SCAN0 gives SrPbGe2O6 (Fm-3m) (+0.75% uniaxial strain along [111]) a calculated smallest direct gap of 2.911 eV.
DFT (LDA) gives Pb3SnTi2O9 (Pm) a calculated smallest direct gap of 2.098 eV.
DFT (PBEsol) gives Ba2PbZr3O9 (C2) (+3.6% biaxial strain in the (100) plane, other dimensions held) a calculated smallest direct gap of 3.514 eV.
PBEsol0 gives ThCs2Cl6 (Fm-3m) a calculated smallest direct gap of 7.171 eV.
DD-RSH-CAM gives NiPt2Zr3Si3 (P3m1) a calculated smallest direct gap of 1.569 eV.
HSEsol predicts that MgHg4Se4Te (Imm2) has a calculated smallest direct gap of 0.233 eV.
HISS gives SnAg4SiS6 (Cm) (strained +3% in shear between [100] and [010]) a calculated smallest direct gap of 1.654 eV, an energy relative to the unstrained cell of 1.127 meV/atom and a shear stress of 0.527 GPa.
GW (G0W0 from PBE) predicts that KAlO2 (P63/mmc) has a calculated smallest direct gap of 7.169 eV.